Calculated properties

1. MgP2H10O10 (space group P-1), Te substituting for P, 1 in 4: optB88-vdW (remark: doubtful: it includes the strain energy of another functional's geometry) substitution energy 5.3 eV
2. Pt$_2$Te$_3$ (space group R$\bar{3}$m), $\mathrm{Sb_{Pt}}$ defect (next to 3 Pt and 3 Te), 1 in 16: r2SCAN+D3(BJ) substitution energy 1.3 eV
3. Al$_4$AgPd$_3$Y$_2$ (space group C222), $\mathrm{Au_{Pd}}$ defect (4-fold site), 1 in 9: HSE06 (remark: doubtful: it includes the strain energy of another functional's geometry) substitution energy 0.6 eV
4. rutile vanadium dioxide (space group P4$_2$/mnm), $\mathrm{Ag_{V}}$ defect, 1 in 8: PBEsol substitution energy 5.8 eV
5. Cs2PdS2 (space group Immm), P substituting for S, 1 in 14: HSE06 substitution energy 1.8 eV
6. CuCaO$_2$ (space group P4/mmm), $\mathrm{N_{O}}$ defect, 1 in 16: HSE06 substitution energy 4.8 eV
7. Zn$_8$Ni$_4$Y (space group C2/m), $\mathrm{Pt_{Ni}}$ defect, 1 in 8: r2SCAN+rVV10 substitution energy -0.9 eV
8. AlTa$_2$ (space group I4$_1$/amd), $\mathrm{W_{Ta}}$ defect (next to 6 Al and 6 Ta), 1 in 16: PBEsol substitution energy 0.6 eV
9. Co$_2$UGe$_2$ (space group I4/mmm), $\mathrm{Ni_{Co}}$ defect, 1 in 10: PBEsol substitution energy -0.1 eV
10. Ta10Ga6C (space group P-31m), Ge substituting for Ga, 1 in 12: r2SCAN substitution energy -0.4 eV
11. ZnSr$_4$Ba (space group P4/mmm), $\mathrm{Ga_{Zn}}$ defect, 1 in 4: r2SCAN (remark: doubtful) substitution energy -0.6 eV
12. Hf$_3$Mg$_5$ (space group P4/mmm), $\mathrm{In_{Mg}}$ defect (site 3 of 3), 1 in 20: r2SCAN (remark: doubtful) substitution energy -0.4 eV
13. HfTi5N4 (space group P-1), C substituting for N (next to 1 Hf and 5 Ti), 1 in 12: r2SCAN substitution energy 1.6 eV
14. Zn$_2$Hf$_3$Y$_2$ (space group R3m), $\mathrm{Ga_{Zn}}$ defect (next to 4 Hf, 4 Y and 3 Zn), 1 in 8: SevenNet-l3i5 (machine-learned potential) substitution energy -0.6 eV
15. Al$_3$Ga$_2$InAs$_6$ (space group R3), $\mathrm{P_{As}}$ defect (site 2 of 4), 1 in 24: rev-vdW-DF2 (remark: doubtful: it includes the strain energy of another functional's geometry) substitution energy -0.2 eV
16. GeSb4Se7 (space group P-3m1), Te substituting for Se (site 3 of 4), 1 in 28: MACE-MPA-0 (machine-learned potential) (remark: doubtful: it includes the strain energy of another functional's geometry) substitution energy 0.2 eV